Computed values

BEEF-vdW run on cesium chromium vanadium chloride (CsCrVCl6) [P312, trigonal], (11-20)-oriented surface, t_film = 12.4 Å finished: calculated E_gap = 0.19 eV
DFT-PBEsol run on intermetallic Fe5Ir [P4/mmm, tetragonal] finished: calculated E_gap = 0.00 eV
r2SCAN+D3(BJ) run on Y2H2BrI3 [P3m1, trigonal], neutral Y vacancy (site 1 of 2), 32-atom cell, μi = μi(pure element) finished: defect formation energy = 9.52 eV
r2SCAN+rVV10 run on intermetallic Fe4CoAl [P4/mmm, tetragonal] finished: density of states within about 0.4 eV of the Fermi energy = 0.581 states/eV per atom, degree of spin polarisation around EF = -48.61 %, highest spin moment of any atom = 2.899 μB